Simulation summary

Q: What does r²SCAN+rVV10 with PBEsol's Born charges and ε∞ give for rutile-phase TiO2 containing 1 Mg in place of Ti and 1 vacant O site per 16 formula units (single-domain Cm phase, lowest-energy configuration sampled, clamped at its stress-free lattice, 0 K, parent rutile axes ordered a ≤ b) (remark: this method missed its lab check; the cell is polar, so this may be a frozen ferroelectric's response; undoped rutile TiO2 comes out much too soft)?
A: The smallest principal component of the static permittivity tensor is 122, the intermediate principal static relative permittivity is 248 and the highest principal value of the static permittivity tensor is 365.

Q: What does DFT (LDA) give for a coherent, periodic (111) multilayer of perovskite-phase SrTiO3 and BaZrO3 (3 and 1 cation planes in turn, stress-free, space group P1, pseudocubic axes a ≤ b ≤ c, single domain at 0 K and fixed strain) (remark: the same calculation in r2SCAN+rVV10 missed its lab check; functionals disagree on how polar it is; the cell is polar, so this may be a frozen ferroelectric's response; omits the quantum motion that keeps real SrTiO3 non-polar)?
A: The smallest principal component of the static permittivity tensor is 160, the intermediate principal static relative permittivity is 195 and the highest principal value of the static permittivity tensor is 273.